Calculated properties

When Pd8TeS in No. 81 is calculated with rMS-RPBEl, the electronic DOS in a window of about ±0.2 eV centered on the Fermi energy is 0.477 states/eV per atom.